Calculated properties

Within r²SCAN-D4//ωB97X-D3(BJ), the gas-phase ion-pair formation e⁻ + PMe2(SMe) → PMe(SMe)⁺ + CH3⁻ + e⁻ (remark: not checked against measurements) is found to have a thermochemical onset at 0 K of 9.89 eV.
the gas-phase dissociative ionization e⁻ + ICl3 → ICl2 + Cl⁺ + 2 e⁻ was studied in ωB97M-V//ωB97X-D3(BJ) (remark: not checked against measurements), where its thermochemical onset at 0 K equals 14.56 eV.
the gas-phase reaction e + SiHFClBr → SiHFCl + Br⁺ + 2e was studied in B2GP-PLYP-D3(BJ)//ωB97X-D3(BJ) (remark: not checked against measurements), where its thermochemical onset at 0 K equals 15.72 eV.
the gas-phase ion-pair formation e⁻ + BH3(NMe3) → BH2(NMe3)⁺ + H⁻ + e⁻ was studied in B2GP-PLYP-D3(BJ)//ωB97X-D3(BJ) (remark: not checked against measurements), where its thermochemical onset at 0 K equals 8.80 eV.
the gas-phase dissociative electron attachment e⁻ + GeMe(OMe)3 → Ge(OMe)3 + CH3⁻ was studied in r²SCAN-D4//ωB97X-D3(BJ) (remark: not checked against measurements), where its thermochemical onset at 0 K equals 3.23 eV.
the gas-phase DEA reaction GaBr2I + e⁻ → GaBrI + Br⁻ was studied in r²SCAN-D4//ωB97X-D3(BJ) (remark: not checked against measurements), where its thermochemical onset at 0 K equals 0.10 eV.
the gas-phase ion-pair formation e⁻ + InF3(PMe3) → InF3⁻ + PMe3⁺ + e⁻ was studied in ωB97M-V//ωB97X-D3(BJ) (remark: not checked against measurements), where its thermochemical onset at 0 K equals 6.93 eV.
electron-attachment-induced fragmentation of gaseous As(SiH3) into SiH3⁻ and a neutral arsenic atom was studied in ωB97M-V//ωB97X-D3(BJ) (remark: not checked against measurements), where its thermochemical onset at 0 K equals 1.03 eV.